According to PBEsol ΔSCF on r2SCAN+rVV10 geometries, a surface W atom (bonded to 10 W, and to 2 C and Co of the adsorbate; 0.1 Å below the adsorbate-free surface's top heavy atom) beside intact adsorbed CoCp(CO)2 on clean W(110) surface (adsorbate coverage of 0.88 per nm²) (remark: its lab check passed, but had no case like this; at best metastable, as a reacted form is lower) has a core-level W 4f7/2 binding energy (from the Fermi level, calibrated to one measured line) of 30.95 eV and a core-level W 4f7/2 binding-energy shift (relative to the substrate's own line) of -0.45 eV.